Simulation summary

Li₇NbO₆ (space group R3), -2% equibiaxial strain in (0001); HSE06@PBE; calculated smallest direct gap: 6.146 eV
PtSe₂, sheet, at the lattice parameters of PtS₂; DFT-LDA; calculated electronic band gap: 1.03 eV
InGaMgO₄ (space group R3m), -1.5% equibiaxial strain in (0001); PET-OMat-S (machine-learned potential); V/N: 11.9 Å³ per atom
Sr6SnGeO2 (space group Imm2); DFT (PBEsol); E_f: -1.53 eV per atom
CdZn₅O₆ (space group P3m1), +0.5% equibiaxial strain in (0001); DFT (PBE) (remark: doubtful: the gap is so narrow that the bands may be inverted); electron band mass: 0.08 m0
TiWNb₂Co₈ (space group P3m1); SevenNet-0 (machine-learned potential); c44: 33.93 GPa; Voigt-Reuss-Hill Poisson ratio ν_VRH: 0.392; longitudinal wave velocity of the polycrystalline aggregate: 5.319 km/s; transverse sound velocity vt of the polycrystalline aggregate: 2.242 km/s; Debye characteristic temperature from elastic data: 325.5 K
TaTi₂NbO₈ (space group Pmmm); HSE06 hybrid DFT; maximum site-projected spin moment: 0.627 μ_B
MnTe (space group Fm-3m); HSE06 hybrid DFT (remark: not the ground state); maximum site-projected spin moment: 4.538 μ_B; vs experimental value: MnTe (NiAs type, P63/mmc): ordered moment 5 μB (for Mn)
Si₃CSn₂ (space group P3m1), +4.5% biaxial (0001) strain at constant perpendicular cell length; PET-OMat-S (machine-learned potential); elastic strain energy: 41.64 meV per atom; average in-plane normal stress (+ tensile, − compressive): 6.356 GPa
HfTiO₄ (space group I4̄m2); HSEsol; calculated electronic band gap: 3.76 eV; vs experimental value: HfTiO4 (orthorhombic, Pbcn): optical gap 3.42 eV (nanostructure, nanocrystalline sputtered film, allowed indirect transition, optical transmission)
TaW₂ (space group Fmmm), uniaxially strained by -2% along [100]; SevenNet-l3i5 (machine-learned potential); elastic strain energy: 3.979 meV per atom; uniaxial stress σ (positive in tension): -3.753 GPa
ScNiSb (space group F-43m), on the lattice of LuNiSb; WC; calculated smallest direct gap: 1.078 eV
SrV₆O₁₆ (space group Amm2); PBE+U; magnetization M: 0.00 Bohr magnetons per atom
Cr₆RuCoN₂ (space group P4/mmm); DFT (PBE) (remark: doubtful); maximum site-projected spin moment: 0.925 μ_B
ScGaN2 (space group R-3m); DFT (PBEsol); static k value: 46.2
WMo (space group Cmmm); DFT (PBEsol) (remark: doubtful: it includes the strain energy of another functional's geometry); relative energy E_rel (reference: P4/mmm structure): 1.96 meV per atom